rhombohedral Au2 Bi1 Ga1 [R-3m]
functional: r2SCAN
Au 5d orbital occupancy per atom: 9.6
band center ε_5d − EF of occupied Au states: -4.88 eV
Ga 4s orbital occupancy per atom: 1.5
band center ε_4s − EF of occupied Ga states: -6.32 eV
Ga 4p orbital occupancy per atom: 2.2
band center ε_4p − EF of occupied Ga states: -4.01 eV

monoclinic Pu1 Rb3 Se6 Y2 [C2/m]
functional: r²SCAN+rVV10
Se 4p orbital occupancy per atom: 4.8
barycentre of the filled part of the Se 4p band referenced to the valence band edge Ev: -2.33 eV